Calculated properties

At the r²SCAN+rVV10 level, KBr (001) with an In (101) overlayer (remark: this method failed a lab check: a work of adhesion's change between two substrates) shows a W_sep of 0.28 J/m2, a work of adhesion Wad (at most 2γ_metal) of 0.28 J/m2 and a contact angle of 118 °.
According to r²SCAN+rVV10, a ThN (100) [Fm-3m]/GeTe (11-20) [R3m] junction has a shortest distance across the interface of 2.09 angstrom and an interface dipole of -1.95 eV.